| Compound | Symmetry | Functional | Volume [Å³ per atom] |
|---|---|---|---|
| MgRuGa | Pmmm | DFT-HSE06 | 17.9 |
| Au₂CdS₄Si | I4̄2m, no. 121 | DFT-r2SCAN | 21.9 |
| Ga4AlP2Bi2Sb | Cm | HSE12s | 26.1 |
| In2AsSb | R-3m | DFT-r2SCAN | 25.6 |